amorphous InGaZnO4 (cooled at 3 K/ps), O atom (bonded to 2 In, 1 Ga and 1 Zn; 2.70 Å from the defect) at an O vacancy holding one H (charge -1; as H on metal; the missing O was bonded to 2 Ga and 1 Zn; nearest metals Zn at 1.4 Å, Ga at 1.4 Å, Ga at 2.0 Å, Zn at 3.4 Å and Zn at 3.7 Å) by r²SCAN (remark: not checked against measurements; a learned potential made the glass; it may ionize in a larger cell; metals trap two of the electrons, and in HSE06 such forms are almost never as stable as charge +1; without the cell's charged background, about 0.2 eV higher per unit of positive charge; with the core hole its sign may differ) → O 1s XPS binding energy shift (initial-state approximation) referenced to the mean of all O sites in the defect-free film 0.01 eV, O 1s binding energy shift without final-state effects, relative to the same atom in the absence of the defect -0.41 eV